DFT results

Calculations on a (100)-oriented surface of FeCo2Al3 [P4/mmm] (terminated by 3 Al, with FeCo2 beneath) with DFT (r2SCAN) yield a work function φ of 3.28 eV.
With r2SCAN with HSE06 band edges, we obtain for a Mg_i center in Mg3HgS4 [P-43m] (at the allowed chemical potentials that minimize its formation energy) a formation energy in the +2 charge state with the Fermi level at the valence band maximum of -1.38 eV and a formation energy in the 0 charge state with the Fermi level at the valence band maximum of 3.69 eV.
Calculations on a (001)-oriented surface of Cu2GaAlTe4 [I-4] (terminated by Ga (out of CuGa), with 2 Te beneath, from the bulk band edges) with r2SCAN+rVV10 yield a valence band maximum below the vacuum level of 4.80 eV.
Calculations on a (12-1)-oriented surface of BaMn(PO4)F2 [P2_1/c] (O-terminated, with O, BaOF, O (out of OF) and P beneath, from the bulk band edges) with r2SCAN+U yield an EA of 5.10 eV.
With r2SCAN with HSE06 band edges, we obtain for a Bi_i center in sillenite Bi12TiO20 (remark: further charges may be stable) an ε(3+/+) − Ev of 2.50 eV and an Ec − ε(3+/+) of 1.03 eV.
Calculations on Si on N's site in C17H16N2 [P-1] (site 2i at 0.17 0.87 0.19, in equilibrium with the phases into which the crystal would decompose) with r2SCAN+rVV10 with HSE06 band edges yield a formation energy in the +1 charge state with the Fermi level at the valence band maximum of 4.08 eV, a formation energy in the 0 charge state with the Fermi level at the valence band maximum of 4.62 eV and a formation energy in the -1 charge state with the Fermi level at the valence band maximum of 6.97 eV.
Calculations on a (001)-oriented surface of Zn2GaPN4 [I-4] (terminated by half a plane of N, with ZnGa beneath, from the bulk band edges) with DFT (r2SCAN) yield an EA of 2.74 eV.
Calculations on a (71-2)-oriented surface of Ba6TeSe2S3 [C2/m] (terminated by Ba4TeSeS2 (out of Ba6TeSe2S3), with Ba6TeSe2S3 beneath, from the bulk band edges) with hybrid DFT (HSE06) yield a valence band maximum below the vacuum level of 4.69 eV.
Calculations on a Na_Pd center in Na2PdP2O7 [C2/c] with r2SCAN with HSE06 band edges (remark: further charges may be stable) yield a PL FWHM (300 K, electron capture, initial charge 0) of 0.70 eV.
With DFT (r2SCAN), we obtain for a Vac_O× center in ScInO3 [R-3] (O-rich limit) a ΔEf of 4.98 eV.
With hybrid DFT (HSE06), we obtain for a Vac_Bi center in Sr2Bi2O2S3 [C2/m] (remark: further charges may be stable) an ε(3+/+) − Ev of 0.55 eV, an Ec − ε(3+/+) of 1.53 eV, an ε(+/-) − Ev of 0.95 eV, an Ec − ε(+/-) of 1.13 eV, an ε(-/3-) − Ev of 0.97 eV and an Ec − ε(-/3-) of 1.11 eV.
Calculations on the (10-10) surface of Y3Ni2In3 [P-62m] (ending in half a plane of YIn over In) with DFT (r2SCAN) yield a surface energy γ of 1.17 J m⁻².
Calculations on a (110)-oriented surface of Ni4Pt [I4/m] (Ni-terminated, with Ni and Pt beneath) with DFT (r2SCAN) yield an isotropic surface stress f (tensile positive) of 1.2 N/m.
Calculations on a (110)-oriented surface of rock salt holmium monosulfide (HoS-terminated, with HoS beneath) with DFT (r2SCAN) yield a surface energy γ of 1.20 J m⁻².
With hybrid DFT (HSE06), we obtain for the (11-1) surface of Mg2ZrO4 [C2/m] (ending in O over O and Mg, from the bulk band edges) a valence band maximum below the vacuum level of 7.05 eV.
Calculations on a Si_S center in La3AgSiS7 [P6_3] (6c site (0.09, 0.26, 0.52), most favorable growth conditions for this defect) with r2SCAN with HSE06 band edges (remark: further charges may be stable) yield a formation energy in the +4 charge state with the Fermi level at the valence band maximum of -0.26 eV, a formation energy in the +3 charge state with the Fermi level at the valence band maximum of -0.40 eV, a formation energy in the +2 charge state with the Fermi level at the valence band maximum of 0.19 eV, a formation energy in the +1 charge state with the Fermi level at the valence band maximum of 1.79 eV, a formation energy in the 0 charge state with the Fermi level at the valence band maximum of 3.27 eV and a formation energy in the -1 charge state with the Fermi level at the valence band maximum of 5.27 eV.